Computed values

- gaseous NC4H8⁺, rearranged, cation of: the neutral radical of the pyrrolidino ligand: ωB97M-V//ωB97X-D3(BJ) ground-state spin multiplicity 1
- gaseous Fe(CO)4(py), py: pyridine: ωB97M-V//PBE0-D3(BJ) ground-state spin multiplicity 1